{"compound": "nitrogen–aluminum neutral-atom pair in isolation", "system": "lowest state found, E(AB) − E(A) − E(B)", "method": "scalar-relativistic LDA", "remark": "not checked against measurements", "interaction energy ΔE_int at 0.3 Å [eV]": 974.6, "interaction energy ΔE_int at 0.35 Å [eV]": 675.0, "interaction energy ΔE_int at 0.4 Å [eV]": 476.1, "interaction energy ΔE_int at 0.45 Å [eV]": 342.1, "interaction energy ΔE_int at 0.5 Å [eV]": 250.5, "interaction energy ΔE_int at 0.6 Å [eV]": 142.0}
{"compound": "chlorine–thallium neutral-atom pair in isolation", "system": "lowest state found, E(AB) − E(A) − E(B)", "method": "scalar-relativistic ωB97M-V", "remark": "not checked against measurements; lacks spin-orbit coupling, which matters here", "interaction energy ΔE_int at 1 Å [eV]": 157.2, "interaction energy ΔE_int at 1.1 Å [eV]": 102.6, "interaction energy ΔE_int at 1.2 Å [eV]": 67.65, "interaction energy ΔE_int at 1.3 Å [eV]": 44.47, "interaction energy ΔE_int at 1.4 Å [eV]": 28.72, "interaction energy ΔE_int at 1.5 Å [eV]": 17.88}
{"compound": "nitrogen–rhodium neutral-atom pair in isolation", "system": "lowest state found, E(AB) − E(A) − E(B)", "method": "scalar-relativistic LDA", "remark": "not checked against measurements", "interaction energy ΔE_int at 1 Å [eV]": 26.42, "interaction energy ΔE_int at 1.1 Å [eV]": 11.40, "interaction energy ΔE_int at 1.2 Å [eV]": 2.781, "interaction energy ΔE_int at 1.3 Å [eV]": -2.050, "interaction energy ΔE_int at 1.4 Å [eV]": -4.554, "interaction energy ΔE_int at 1.5 Å [eV]": -5.624}
{"compound": "an isolated pair of neutral Tc and In atoms", "system": "lowest electronic state found, relative to the separate atoms", "method": "scalar-relativistic r2SCAN", "remark": "not checked against measurements", "interaction energy ΔE_int at 0.8 Å [eV]": 588.0, "interaction energy ΔE_int at 0.9 Å [eV]": 359.4, "interaction energy ΔE_int at 1 Å [eV]": 229.3}
{"compound": "an isolated pair of neutral Cr and Ag atoms", "system": "lowest electronic state found, relative to the separate atoms", "method": "scalar-relativistic PBE0", "remark": "not checked against measurements", "interaction energy ΔE_int at 2 Å [eV]": 0.757, "interaction energy ΔE_int at 2.2 Å [eV]": -0.542, "interaction energy ΔE_int at 2.4 Å [eV]": -1.048}
{"compound": "aluminum–silver neutral-atom pair in isolation", "system": "lowest state found, E(AB) − E(A) − E(B)", "method": "scalar-relativistic r2SCAN", "remark": "not checked against measurements", "interaction energy ΔE_int at 0.5 Å [eV]": 1157.3, "interaction energy ΔE_int at 0.6 Å [eV]": 660.1, "interaction energy ΔE_int at 0.7 Å [eV]": 402.7, "interaction energy ΔE_int at 0.8 Å [eV]": 255.6, "interaction energy ΔE_int at 0.9 Å [eV]": 161.9, "interaction energy ΔE_int at 1 Å [eV]": 100.9}
{"compound": "nickel–tellurium neutral-atom pair in isolation", "system": "lowest state found, E(AB) − E(A) − E(B)", "method": "scalar-relativistic PBE0", "remark": "not checked against measurements", "interaction energy ΔE_int at 0.7 Å [eV]": 670.5, "interaction energy ΔE_int at 0.8 Å [eV]": 410.8, "interaction energy ΔE_int at 0.9 Å [eV]": 255.8, "interaction energy ΔE_int at 1 Å [eV]": 156.7, "interaction energy ΔE_int at 1.1 Å [eV]": 96.29, "interaction energy ΔE_int at 1.2 Å [eV]": 60.34}
{"compound": "argon–vanadium neutral-atom pair in isolation", "system": "lowest state found, E(AB) − E(A) − E(B)", "method": "scalar-relativistic CCSD(T)", "remark": "not checked against measurements", "interaction energy ΔE_int at 0.2 Å [eV]": 7989.7, "interaction energy ΔE_int at 0.25 Å [eV]": 5101.1, "interaction energy ΔE_int at 0.3 Å [eV]": 3351.2, "interaction energy ΔE_int at 0.35 Å [eV]": 2292.3, "interaction energy ΔE_int at 0.4 Å [eV]": 1617.8, "interaction energy ΔE_int at 0.45 Å [eV]": 1171.3}
{"compound": "fluorine–krypton neutral-atom pair in isolation", "system": "lowest state found, E(AB) − E(A) − E(B)", "method": "scalar-relativistic r2SCAN", "remark": "not checked against measurements", "interaction energy ΔE_int at 0.15 Å [eV]": 10737.7, "interaction energy ΔE_int at 0.2 Å [eV]": 6249.0, "interaction energy ΔE_int at 0.25 Å [eV]": 3998.9, "interaction energy ΔE_int at 0.3 Å [eV]": 2635.1, "interaction energy ΔE_int at 0.35 Å [eV]": 1793.6, "interaction energy ΔE_int at 0.4 Å [eV]": 1260.3}
{"compound": "indium–tellurium neutral-atom pair in isolation", "system": "lowest state found, E(AB) − E(A) − E(B)", "method": "scalar-relativistic r2SCAN", "remark": "not checked against measurements", "interaction energy ΔE_int at 2.4 Å [eV]": -2.490}
{"compound": "neon–gold neutral-atom pair in isolation", "system": "lowest state found, E(AB) − E(A) − E(B)", "method": "scalar-relativistic LDA", "remark": "not checked against measurements", "interaction energy ΔE_int at 1.2 Å [eV]": 36.09, "interaction energy ΔE_int at 1.3 Å [eV]": 22.53, "interaction energy ΔE_int at 1.4 Å [eV]": 14.07, "interaction energy ΔE_int at 1.5 Å [eV]": 8.809, "interaction energy ΔE_int at 1.6 Å [eV]": 5.544, "interaction energy ΔE_int at 1.8 Å [eV]": 2.239}
{"compound": "oxygen–tellurium neutral-atom pair in isolation", "system": "lowest state found, E(AB) − E(A) − E(B)", "method": "scalar-relativistic PBE0", "remark": "not checked against measurements", "interaction energy ΔE_int at 0.5 Å [eV]": 846.0, "interaction energy ΔE_int at 0.6 Å [eV]": 475.8, "interaction energy ΔE_int at 0.7 Å [eV]": 282.6, "interaction energy ΔE_int at 0.8 Å [eV]": 176.5, "interaction energy ΔE_int at 0.9 Å [eV]": 112.7, "interaction energy ΔE_int at 1 Å [eV]": 68.39}